First-principles data

Calculations on a neutral germanium-on-molybdenum antisite defect (Ge_Mo) in MoGeSi [I4mm, no. 107] (27-atom cell) with optB88-vdW yield a DOS within ~0.4 eV of EF of 0.278 states/eV per atom.